Simulation summary

compound  space group  case  method  result
m-hafnium oxide  -  Lu_Hf-Cuᵢ, charge +1, spin 1/2, about C1 symmetry  r2SCAN on HSE06 geometries  total net spin on copper atoms 0.56 electrons; total net spin on hafnium atoms -0.01 electrons; total net spin on lutetium atoms 0.00 electrons; total net spin on oxygen atoms 0.45 electrons
wurtzite ZnO  P63mc  Cu on Zn's site next to S on O's site, charge +2, spin 1/2, about C1 symmetry  PBEsol on HSE06 geometries  total net spin on copper atoms 0.37 electrons; total net spin on oxygen atoms 0.33 electrons; total net spin on sulfur atoms 0.22 electrons; total net spin on zinc atoms 0.08 electrons
zircon-type hafnium silicate  -  point defect Cu_Hf, charge -2, spin 1/2, about C2v symmetry  DD-PBE0 on HSE06 geometries  total net spin on copper atoms 0.86 electrons; total net spin on hafnium atoms 0.00 electrons; total net spin on oxygen atoms 0.13 electrons; total net spin on silicon atoms 0.01 electrons